4H-SiC, Co substituting for Si (Co_{Si}), 4H polytype, charge -1, spin 2, on the hexagonal site of Si, about Cs symmetry, nucleus: C with 4 Si at 1.88 to 1.89 Å, 4.77 Å from the atom with the most spin, mean of 2 alike by hybrid DFT (HSE06) (remark: the ground state is unsure) → principal ¹³C hyperfine value (smallest in size) 1.79 MHz, principal ¹³C hyperfine value (middle in size) 1.84 MHz, principal ¹³C hyperfine value (largest in size) 3.24 MHz, core-polarization part of the isotropic ¹³C hyperfine coupling -0.31 MHz